With PET-OMAD-S (machine-learned potential), we obtain for the (11-20) face of rhombohedral TaNbCN (space group R3m, No. 160) (9.4 Å thick layer) a surface formation energy of 2.92 J/m^2.
Calculations on GaAlTeO6 (space group P-421m) with DFT (PBE) yield a lattice parameter a of 4.567 Å, a c lattice constant of 8.974 Å, a D_calc of 5.682 g/cm3, a mean NN distance of 1.933 Å and a shortest interatomic distance of 1.904 Å.